Within HSE06 (partly with r²SCAN force constants) + T-matrix and Boltzmann transport, a S atom occupying a C lattice site (S_C) in 4H-carborundum (P63mc, #186) (4H structure, h site of the C sublattice, defect charge +2, 1 × 10^20 defects per cm³, scattering by free carriers omitted) (remark: the same calculation in r2SCAN missed its lab check on dopants that give free carriers; the defect's scattering is probably a little low) is found to have a mean phonon-defect scattering rate (2 THz) of 0.071 ns⁻¹, a mean phonon-defect scattering rate (3 THz) of 0.40 ns⁻¹, a mean phonon-defect scattering rate (4 THz) of 1.6 ns⁻¹, a mean phonon-defect scattering rate (6 THz) of 23 ns⁻¹, a mean phonon-defect scattering rate (8 THz) of 140 ns⁻¹ and a mean phonon-defect scattering rate (12 THz) of 63 ns⁻¹.
A vacancy on Ga's site in zinc-blende GaAs (F-43m) (charge -3, no free-carrier scattering, 1e20 defects/cm³) was studied in PBEsol (partly with r²SCAN force constants) + T-matrix and Boltzmann transport (remark: the same calculation in r2SCAN missed its lab check on dopants that give free carriers; the defect's scattering is probably a little low; the change in the bonds probably reaches beyond the atoms calculated; from a small supercell, whose images affect the defect strongly; a lower structure may have been missed; this charge state may not be the stable one), where its mean phonon-defect scattering rate (0.5 THz) equals 0.20 ns⁻¹, its mean phonon-defect scattering rate (1 THz) equals 4.4 ns⁻¹, its mean phonon-defect scattering rate (1.5 THz) equals 41 ns⁻¹, its mean phonon-defect scattering rate (2 THz) equals 65 ns⁻¹, its mean phonon-defect scattering rate (3 THz) equals 78 ns⁻¹ and its mean phonon-defect scattering rate (4 THz) equals 140 ns⁻¹.
Within HSE06 (partly with r²SCAN force constants) + T-matrix and Boltzmann transport, a P atom occupying a B lattice site (P_B) in cubic boron monoarsenide (F-43m, #216) (charge state 0, 1×10²⁰ defects per cm³) (remark: the same calculation in r2SCAN missed its lab check; rough, as its electronic state depends on the k-points; the force constants are rough) is found to have a mean phonon-defect scattering rate (1.5 THz) of 12 ns⁻¹, a mean phonon-defect scattering rate (2 THz) of 280 ns⁻¹, a mean phonon-defect scattering rate (3 THz) of 150 ns⁻¹, a mean phonon-defect scattering rate (4 THz) of 76 ns⁻¹, a mean phonon-defect scattering rate (6 THz) of 69 ns⁻¹ and a mean phonon-defect scattering rate (8 THz) of 67 ns⁻¹.
Within PBEsol (partly with r²SCAN force constants) + T-matrix and Boltzmann transport, a Be atom occupying an Al lattice site (Be_Al) in aluminium nitride (net charge -1 per defect, number density 1 x 10^20/cm^3, scattering by free charge carriers excluded) (remark: the same calculation in r2SCAN missed its lab check on dopants that give free carriers; the defect's scattering is probably a little low) is found to have a mean phonon-defect scattering rate (2 THz) of 0.10 ns⁻¹, a mean phonon-defect scattering rate (3 THz) of 0.55 ns⁻¹, a mean phonon-defect scattering rate (4 THz) of 1.8 ns⁻¹, a mean phonon-defect scattering rate (6 THz) of 11 ns⁻¹, a mean phonon-defect scattering rate (8 THz) of 53 ns⁻¹ and a mean phonon-defect scattering rate (12 THz) of 100 ns⁻¹.
Within HSE06 (partly with r²SCAN force constants) + T-matrix and Boltzmann transport, H in an interstitial position (H_i) in elemental silicon (net charge -1 per defect, number density 1 x 10^20/cm^3, scattering by free charge carriers excluded) (remark: the same calculation in r2SCAN missed its lab check on dopants that give free carriers; from a small supercell, whose images affect the defect strongly) is found to have a mean phonon-defect scattering rate (1 THz) of 0.018 ns⁻¹, a mean phonon-defect scattering rate (1.5 THz) of 0.10 ns⁻¹, a mean phonon-defect scattering rate (2 THz) of 0.39 ns⁻¹, a mean phonon-defect scattering rate (3 THz) of 17 ns⁻¹, a mean phonon-defect scattering rate (4 THz) of 85 ns⁻¹ and a mean phonon-defect scattering rate (6 THz) of 49 ns⁻¹.
Within HSE06 (partly with r²SCAN force constants) + T-matrix and Boltzmann transport, P in an interstitial position (P_i) in corundum (aluminum(III) oxide) (net charge +3 per defect, number density 1 x 10^20/cm^3, scattering by free charge carriers excluded) (remark: the same calculation in r2SCAN missed its lab check on dopants that give free carriers; the defect's scattering is probably a little low) is found to have a mean phonon-defect scattering rate (2 THz) of 1.9 ns⁻¹, a mean phonon-defect scattering rate (3 THz) of 11 ns⁻¹, a mean phonon-defect scattering rate (4 THz) of 46 ns⁻¹, a mean phonon-defect scattering rate (6 THz) of 410 ns⁻¹, a mean phonon-defect scattering rate (8 THz) of 330 ns⁻¹ and a mean phonon-defect scattering rate (12 THz) of 280 ns⁻¹.
Within PBEsol (partly with r²SCAN force constants) + T-matrix and Boltzmann transport, a substitutional Al impurity (Al_C) in diamond (carbon) (charge state +1, 2 unpaired electrons, free-carrier scattering neglected, defect concentration 1 × 10²⁰ cm⁻³) (remark: the same calculation in r2SCAN missed its lab check on dopants that give free carriers; leaves out scattering by the defect's spin or reorientation; rough, as its spin state depends on the k-points) is found to have a mean phonon-defect scattering rate (4 THz) of 0.70 ns⁻¹, a mean phonon-defect scattering rate (6 THz) of 4.4 ns⁻¹, a mean phonon-defect scattering rate (8 THz) of 26 ns⁻¹, a mean phonon-defect scattering rate (12 THz) of 240 ns⁻¹, a mean phonon-defect scattering rate (16 THz) of 160 ns⁻¹ and a mean phonon-defect scattering rate (24 THz) of 110 ns⁻¹.
Within HSE06 (partly with r²SCAN force constants) + T-matrix and Boltzmann transport, an O atom occupying a P lattice site (O_P) in zinc-blende aluminum monophosphide (F-43m, #216) (charge state +1, off-center O, free-carrier scattering neglected, defect concentration 1×10²⁰ cm⁻³) (remark: the same calculation in r2SCAN missed its lab check on dopants that give free carriers; the defect's scattering is probably a little low) is found to have a mean phonon-defect scattering rate (1 THz) of 0.17 ns⁻¹, a mean phonon-defect scattering rate (1.5 THz) of 1.1 ns⁻¹, a mean phonon-defect scattering rate (2 THz) of 4.6 ns⁻¹, a mean phonon-defect scattering rate (3 THz) of 57 ns⁻¹, a mean phonon-defect scattering rate (4 THz) of 86 ns⁻¹ and a mean phonon-defect scattering rate (6 THz) of 110 ns⁻¹.
Within r²SCAN + T-matrix and Boltzmann transport, a C atom occupying an As lattice site (C_As) in indium monoarsenide (net charge -1 per defect, number density 1 x 10^20/cm^3, scattering by free charge carriers excluded) (remark: this method missed its lab check on dopants that give free carriers; the defect's scattering is probably a little low; the host's gap nearly or wholly closes in this functional) is found to have a mean phonon-defect scattering rate (0.5 THz) of 0.042 ns⁻¹, a mean phonon-defect scattering rate (1 THz) of 1.5 ns⁻¹, a mean phonon-defect scattering rate (1.5 THz) of 23 ns⁻¹ and a mean phonon-defect scattering rate (2 THz) of 72 ns⁻¹.
A P atom occupying an O lattice site (P_O) in zinc monoxide (charge 0, 1 unpaired e⁻, defect conc. 1E20/cm³) was studied in HSE06 (partly with r²SCAN force constants) + T-matrix and Boltzmann transport (remark: the same calculation in r2SCAN missed its lab check; leaves out scattering by the defect's spin or reorientation; the change in the bonds probably reaches beyond the atoms calculated), where its mean phonon-defect scattering rate (1.5 THz) equals 21 ns⁻¹, its mean phonon-defect scattering rate (2 THz) equals 81 ns⁻¹, its mean phonon-defect scattering rate (3 THz) equals 80 ns⁻¹ and its mean phonon-defect scattering rate (4 THz) equals 62 ns⁻¹.